CH2CHCHC(a) → CHCHCHC(a) + H(a) on the Rh(111) facet; optB88-vdW//rev-vdW-DF2 (remark: not checked against measurements); reaction energy (each species adsorbed separately) 0.13 eV
amorphous Al2O3 with 7.2 OH per nm², reaction HfCp(OMe)3 → Hf(C5H5)(OMe)2* + OMe* (HfCp(OMe)3 = (cyclopentadienyl)trimethoxohafnium), 1.11 nm² cell; rev-vdW-DF2//r²SCAN+rVV10 (remark: not checked against measurements; one patch of a glass that a learned potential made; the slab has a lower form); reaction energy (from the separated reactants to the adsorbed products) -1.27 eV